At the revPBE level, aluminum antimonate (AlSbO4) in C2221, no. 20 (at 1.5 GPa) (remark: doubtful: it includes the strain energy of another functional's geometry) shows an enthalpy difference with respect to the P3121 structure of 16.82 meV/atom.

At the DFT (PBE) level, boron phosphate (BPO4) in P3221, no. 154 (at 15 GPa) shows an enthalpy difference with respect to the P3121 structure of -0.01 meV/atom.